the gas-phase ligand exchange YCl3 + SiH3N(CH3)2 → Y(N(CH3)2)Cl2 + SiH3Cl by collision-limit rate theory on ωB97M-V//ωB97X-D3(BJ) (remark: not checked against measurements; no saddle was found, and the real rate may be far lower; the pair may be trapped as a complex) => log10 of an upper bound on the high-pressure-limit rate coefficient in cm³ molecule⁻¹ s⁻¹ at 100 °C -19.4, log10 of an upper bound on the high-pressure-limit rate coefficient in cm³ molecule⁻¹ s⁻¹ at 200 °C -17.4, log10 of an upper bound on the high-pressure-limit rate coefficient in cm³ molecule⁻¹ s⁻¹ at 300 °C -16.1, log10 of an upper bound on the high-pressure-limit rate coefficient in cm³ molecule⁻¹ s⁻¹ at 400 °C -15.1
amorphous Ta2O5 with 4.7 OH per nm², C atom (in C7H12NOZr; bonded to H, 2 C and Zr; one of 5 alike) of the adsorbed product of the step O-Zr(C5H5)(NMe2)2* + H2O → O-Zr(C5H5)(NMe2)(OH)* + HNMe2 (earlier: ZrCp(NMe2)3 binds at O-H and loses NMe2 as HNMe2), coverage 0.79 per nm² by PBEsol ΔSCF on r2SCAN+rVV10 geometries (remark: its lab check passed, but had no case like this; one small patch, and a learned potential made the glass; the surface is metastable, as it has a lower form; the product may have lower forms) => BE(C 1s) relative to E_vac of the surface prior to adsorption (single-line experimental calibration) 289.80 eV
RhCp adsorbed on Rh(100) by rev-vdW-DF2 => Bader net charge Q_ads 0.22 e, Δφ on adsorption at 1.16 nm² per adsorbate -0.83 eV, highest harmonic vibrational frequency of the adsorbate 3162 cm^-1
near-interface Mg_Ga in an a-HfO2/a-InGa3Zn2O8 stack, z = 0.5 Å into a-InGa3Zn2O8 (z = 0 at interface 2), bonding neighbors: 4 O by HSE06 (remark: one site in one model; involves a charge at which the stack's own anions bond to each other; this method missed its lab check) => E(+1/-1) − E_V, with E_V of amorphous InGa3Zn2O8 1.42 eV, (+1/-1) charge transition level below the CBM of amorphous InGa3Zn2O8 1.44 eV, E(+1/-1) − E_V, with E_V of amorphous HfO2 1.33 eV, (+1/-1) charge transition level below the CBM of amorphous HfO2 4.22 eV
(101) surface of α-cristobalite SiO2 with 4.9 Q³ silanols/nm², band of the bend of OH bonded to Si (mixed with the Si-O stretch of OH bonded to Si; motion of the slab's own bonds; the lower in wavenumber of 2 such; 2 modes per cell) at the reacting site after the step La-O-H* + HfCl4 → La-O-HfCl3* + HCl (earlier: LaCp3 binds at O-H and loses Cp as CpH, then H2O replaces the grafted group's Cp with OH, releasing CpH (twice)), simulation cell of 1.6 nm² by r2SCAN+rVV10 (remark: such values missed their lab check in r2SCAN+rVV10; the product may have lower forms; less sure, as it couples to atoms that were held) => intensity-weighted band center in the harmonic approximation 851 cm^-1
second intermediate in the aqueous cleavage of the Si-Ge bond of SiH-Ge at a corner of a ten-atom cage cut from silicon and capped with H, as on a (111) face, with Si elsewhere (a cluster model of SiGe) by water, 3 further explicit waters, in pure water, associative path; at this point: with the bond broken and a new group on the center by ωB97M-V/SMD//B3LYP-D4 => IAO atomic charge at the Si centre 0.68 e, IAO partial charge of the leaving germanium atom -0.38 e, Wiberg bond index of the newly formed Si–O bond 0.72
an extra Mo atom in amorphous sp²-bonded BN, charge 0, mean over cells' lowest sites by DD-PBE0 on r2SCAN geometries (remark: not checked against measurements; the glass is a bond-switching model; the glass settled further in some cells) => dissolution energy with respect to a free Mo atom -2.72 eV
diffusion of the pair of substitutional Ag and a vacancy on Al sites along the Σ5 (210)[001] symmetric tilt grain boundary in L12 Al3Sc by RPBE (remark: not checked against measurements) => ΔE_m ([001]) 0.73 eV, ΔE_m ([1-20]) 0.92 eV, lowest-direction migration energy relative to bulk -0.23 eV, migration barrier in the easiest direction minus the bulk's, plus the segregation energy -1.49 eV
a-InZnO (In:Zn = 1:2), O atom (neighbours Zn at 1.99 Å (which has 4 O), Zn at 2.09 Å (4 O), In at 2.10 Å (5 O), In at 2.25 Å (6 O); 1.68 Å from the defect) at an O vacancy (charge +2; the missing O was bonded to 2 In and 2 Zn; nearest metals Zn at 1.9 Å, In at 1.9 Å, Zn at 2.0 Å, In at 2.5 Å and Zn at 3.0 Å) by r2SCAN ΔSCF (remark: not checked against measurements; a learned potential made the glass; without the cell's charged background, about 0.2 eV higher per unit of positive charge) => E_B(O 1s) − ⟨E_B(O 1s, defect-free film)⟩ 0.48 eV
Ti-doped polar orthorhombic ZrO2 (Pca2₁) with Ti on 12.5% of cation sites, (111) film, 0% biaxial strain, Zr28Ti4O64 SQS cell, homogeneous polarization switching via the tetragonal phase by PBEsol (remark: the same calculation in r2SCAN+rVV10 missed its lab check; real films switch at far lower fields) => intrinsic coercive field from the maximum slope of the switching path, forward 8.2 MV/cm, backward-switching intrinsic E_c, from the steepest gradient of the energy–polarization path 10.5 MV/cm
NbB2 (P6/mmm), interstitial O, under 1 bar each of H2O and H2, if no compound forms by PBEsol on rescaled r2SCAN geometries (remark: not checked against measurements; the real crystal is probably full of vacancies, unlike this ideal one) => base-10 logarithm of the solid solubility of oxygen at 100 °C in atoms per matrix atom -60.6, base-10 logarithm of the solid solubility of oxygen at 400 °C in atoms per matrix atom -34.6, base-10 logarithm of the solid solubility of oxygen at 800 °C in atoms per matrix atom -22.4
amorphous Ga-Zn oxide (Ga:Zn = 1:1), O atom (bonded to 2 Ga and 1 Zn; 3.50 Å from the defect) at an O vacancy (charge +2; the missing O was bonded to 1 Ga and 3 Zn; nearest metals Ga at 2.1 Å, Zn at 2.2 Å, Zn at 2.3 Å, Zn at 2.4 Å and Zn at 3.7 Å) by r²SCAN (remark: such values missed their lab check; a learned potential made the glass; the sign means little, as η is near 1) => ¹⁷O quadrupole coupling constant (C_Q) -3.93 MHz, η (EFG) 0.99
a-GaZnO (Ga:Zn = 1:5), Ga atom (bonded to 4 O; 3.97 Å from the defect) at an O vacancy holding one H (charge +1; as H on metal; the missing O was bonded to 1 Ga and 3 Zn; nearest metals Ga at 1.8 Å, Zn at 2.0 Å, Zn at 2.5 Å, Zn at 2.7 Å and Ga at 3.2 Å) by HSE06 on r2SCAN geometries (remark: such values missed their lab check; a learned potential made the glass) => gallium-71 quadrupolar coupling C_Q -16.4 MHz
gaseous W(NH2)4Cl by ωB97X-D3(BJ) => dipole moment 4.81 D
SiHCl3 on hydroxyl-covered β-Ga2O3(010), terminal OH density 5.8 nm⁻², bridging OH density 5.8 nm⁻², coverage 0.73 per nm², reacted: split into SiHCl2 (on O) and Cl (on Ga), 1 Si-Cl bond opened by HSE06-D3//r2SCAN+rVV10 (remark: not checked against measurements; other products may be lower) => reactive adsorption energy relative to the gas-phase molecule (negative = exothermic) -1.61 eV
amorphous phase of In-Ga-Zn-O with 1:1:4 cation stoichiometry, O atom (bonded to 4 Zn at 1.95 to 2.01 Å), sample 5, generated by quenching, no defect introduced by LAK on r2SCAN geometries (remark: such values missed their lab check; a learned potential made the glass) => ¹⁷O quadrupole coupling constant (C_Q) -1.68 MHz
vacancy-compensated Ca-doped Pca2₁ ZrO2, Ca on 6.25% of cation sites and vacancies on 3.12% of O sites, polar-phase (001) in-plane lattice, ε_∥ = 0%, this phase in its lowest-energy epitaxial orientation, single quasirandom Zr30Ca2O62 supercell by PBEsol (remark: not checked against measurements; the best-oriented polar phase is strongly distorted) => pseudocubic lattice parameter, shortest axis 5.079 Å, length of the middle pseudocubic axis 5.123 Å, largest pseudocubic lattice parameter 5.206 Å
Ta(NtBu)(NEt2)3 adsorbed on fluorinated bixbyite In2O3(111), with 3.4 bridging F per nm², intact molecule, surface coverage 0.56 nm^-2 by r2SCAN+rVV10 (remark: a bond of the surface opens) => sum of the net atomic Bader charges over the adsorbate 0.37 e, adsorption-induced vacuum level shift -0.86 eV
decomposition of *CHNH to *CH and *NH over ScSi(010) terminated by both Sc and Si (lattice constants c < a < b) by rev-vdW-DF2 (remark: not checked against measurements) => surface reaction energy ΔE, each adsorbate in its own cell -0.13 eV
Sn substituting for Si at the (113) twin boundary in C54 TiSi2, 2.79 solute atoms per nm², with a the shortest axis and c the longest by PBEsol + Landauer transport (remark: the same calculation in r2SCAN missed its lab check on pure metals' clean boundaries; may not be converged) => additional specific resistance due to the solute 0.25 fΩ m², resistance-area product 1.90 fΩ m², average reflection probability R 53.3 %, G/A (Landauer) 0.2801 ×10¹⁵ S/m²
surface dissociation step SiH2* + * → SiH* + H* on Si/Ti-terminated Ti5Si3(0001) by harmonic transition-state theory on optB88-vdW//rev-vdW-DF2 (remark: the same calculation in rev-vdW-DF2 missed its lab check on barriers; the program warned about an electronic state; the barrier may be too low, as DFT didn't follow the whole path) => log10 of the forward rate constant in s⁻¹ at 200 °C 9.5, log10 of the forward rate constant in s⁻¹ at 300 °C 10.2, log10 of the forward rate constant in s⁻¹ at 400 °C 10.7, lg(k_rev/s⁻¹) at 300 °C, site-normalised, unit coverages 2.6
baddeleyite-type hafnium(IV) oxide, Nb_Hf–Y_Hf pair, charge -1, spin 1/2, about C1 symmetry, nucleus: O with 1 Nb at 2.02 Å and 2 Hf at 2.07 to 2.12 Å, 2.02 Å from the atom with the most spin by HSE06 (remark: the sign means little, as η is near 1) => nuclear quadrupole coupling constant of ¹⁷O -1.59 MHz, quadrupole asymmetry parameter 0.96
ZnSnO3 in non-crystalline form, reaction Zn-O + NH3 → Zn-NH2 + H-O of one molecule with one Zn-O bond, reaction at the bond whose TS lies lowest of those examined by rev-vdW-DF2 on r2SCAN+rVV10 geometries (remark: barely checked against measurements; a learned potential made the glass; probably about 0.2 eV too low, to judge by coupled cluster on molecules; the search is unsure in glasses with a metal; a higher saddle may lie on the way) => transition-state energy above the molecule's lowest state beside the bond 0.55 eV
substrate-free ZrO2 film 6 cation layers thick, cut parallel to the (101) plane of the tetragonal P42/nmc crystal, indexed on a 3.6 × 3.6 × 5.2 Å cell, with 2 H2O taken up on each face, doped with 1 Sr for Zr and 1 O vacancy per 45 Å² cell, dopants in the second cation layer by r2SCAN+rVV10 (remark: not checked against measurements; includes a lasting rearrangement of the host; sensitive to the arrangement of H; the k-mesh can miss a band edge) => E_vac − E_VBM at the surface closest to the dopants 6.04 eV, ionisation energy of the far face 6.89 eV, electron affinity of the surface near the dopants 1.98 eV, E_vac − E_CBM at the far surface 2.84 eV, theoretical bandgap (counting any surface states) 4.06 eV
bond-breaking step Al(CH3)2Cl2* → Al(CH3)Cl2* + CH3* on η2-CuAl(001) (b < c < a) terminated in Al/Cu by optB88-vdW//rev-vdW-DF2 (remark: the same calculation in rev-vdW-DF2 missed its lab check) => E_a from the adsorbed reactant 0.46 eV
cubic dysprosium sesquioxide, point defect Pt_i, dopant-favourable growth limit, μ_Pt − μ_Pt(elemental) = 0 eV by r2SCAN with HSE06 band edges (remark: a lower state may be missing; the guest's 4f shell is frozen; not checked against measurements) => defect formation energy of the -4 charge state for E_F at the valence band edge 22.79 eV, defect formation energy with E_F halfway between the VBM and CBM 3.78 eV
gaseous IrO2I2, name: diiododioxoiridium by binary-encounter-Bethe (BEB) theory on Hartree-Fock orbitals with an ωB97M-V threshold (remark: not checked against measurements; its ionization threshold is unsure) => σ_ion (total, electron impact, 10 eV) 0.0461 Å²
low-density amorphous InGaZnO4 (5.24 g/cm³), O atom (of those within 4 Å) whose 1s level changes most at an O vacancy holding two H (charge 0) by HSE06 on r2SCAN geometries (remark: such values missed their lab check; a learned potential made the glass; some sites include a lasting rearrangement of the glass) => average magnitude of C_Q = e²qQ/h for ¹⁷O across 9 sites 3.62 MHz, unsigned ¹⁷O QCC (C_Q), min. over 9 sites 1.19 MHz, ¹⁷O C_Q magnitude (max of 9 sites) 5.11 MHz, 1σ scatter of absolute ¹⁷O C_Q values over 9 sites 1.39 MHz
bare Pd(111) surface, ordered monolayer of the amine C4H11N (R-NH2 → RNH2*, R = butyl), molecular coverage 3.81 nm⁻², 1 per periodic cell by BEEF-vdW on rev-vdW-DF2 geometries (remark: not checked against measurements; r2SCAN+rVV10's magnetism here may be an artefact) => reaction energy per molecule relative to the uncoated surface and gas-phase molecules (negative = favorable) -0.71 eV, work function Φ of the uncoated substrate 5.47 eV
a Ga vacancy near the interface of pseudomorphic Al0.5Ga0.5N on GaN(0001), 3.5 Å into the Al0.5Ga0.5N from interface 2, the N face, (000-1), of GaN against Al0.5Ga0.5N, at a site bonded to 4 N by HISS (remark: one site in one model; a metastable level in HSE06; the defect moves or rebonds away from this site; the same calculation in HSE06 missed its lab check) => trap energy E_T − E_V for the +3/+2 transition, with respect to the GaN valence band 1.18 eV
rutile germanium(IV) oxide, F_O–Si_Ge pair, q = +1, C2v by HSE06 at r2SCAN's lattice => length of the shortest Si–O bond at the defect center 1.702 Å, interatomic distance d_F–Ge from the defect F, averaged over 2 adjacent Ge atoms 2.012 Å
β-carborundum, B_C–B_C pair, 3C polytype, charge +1, spin 1/2, about Cs symmetry, nucleus: Si with 2 C at 1.83 to 1.84 Å and 2 B at 1.98 Å, 1.98 Å from the atom with the most spin by DD-PBE0 on HSE06 geometries (remark: probably depends on the cell's size; the isotropic part lacks core polarization) => Fermi-contact hyperfine coupling a for silicon-29 9.81 MHz, ²⁹Si anisotropic hyperfine parameter b (with A∥ = a + 2b) 2.88 MHz